First-principles data

As2Be2Sb2SiSn (P1) by LDA (remark: doubtful: it includes the strain energy of another functional's geometry) => formation energy -0.04 eV/atom
B2BaBe2F2O6Zn (P-3) by r²SCAN+D3(BJ)-ATM => formation energy -2.96 eV/atom
PbSnSTe (Pmm2) by PBEsol => formation energy -0.38 eV/atom
Ca2O4Si (C2/c) by r2SCAN => formation energy -3.28 eV/atom [measured: Ca2O4Si (phase not stated): formation enthalpy = -2307.5 kJ/mol (single crystal, 298 K)]
Pd5Zn6 (C2/m) by SOGGA (remark: doubtful: it includes the strain energy of another functional's geometry) => formation energy -0.47 eV/atom
B6La2Y (R-3m) by RPA@r²SCAN (remark: doubtful: it includes the strain energy of another functional's geometry) => formation energy -0.33 eV/atom
Pt4Se5Te5Ti (P3m1) by r²SCAN+D3(BJ) (remark: doubtful: it includes the strain energy of another functional's geometry) => formation energy -0.51 eV/atom
SrAlInGe2O8 (P3) by PBEsol => formation energy -2.12 eV/atom